Simulation summary

Within SevenNet-l3i5 (machine-learned potential), Ca substituting for Mg (site 3 of 3) in Mg5Y3 [Cmmm] (1 in 20) is found to have a substitutional energy of 0.78 eV.